[AMSET without the carriers' screening of phonons (r²SCAN's bands fitted to HSE06's, with spin-orbit coupling)] ordered MoTe₀.₅Se₁.₅ in #57, temperature: 300, bands: hse06, carriers: electrons, doping: 19: electron mobility at 300 K (AMSET) = 696 cm²/(V s), electron drift mobility along the second-best axis at T = 300 K from AMSET = 682 cm²/(V s), relative contribution of polar optical phonons to electron scattering in the pure crystal at 300 K = 81 %, inverse electron lifetime due to polar phonons in the impurity-free crystal at 300 K = 3.2 per ps, electron drift mobility μ computed using AMSET at a carrier density of 10¹⁹ cm⁻³ and 300 K = 140 cm²/(V s), n-type electrical conductivity from AMSET at a carrier density of 10¹⁹ cm⁻³ and T = 300 K = 224 S/cm